[PET-MAD-S 1.6+D3(BJ) (machine-learned potential)] Al1 Ga4 N5 (R3m) (remark: without LO-TO splitting): highest-frequency Γ mode without LO–TO splitting = 794 cm⁻¹
[DFT-LDA] Se5 Sn3 Te1 (R3), (0001) biaxial strain, ε = -1.5% (remark: without LO-TO splitting): highest-frequency Γ mode without LO–TO splitting = 242 cm⁻¹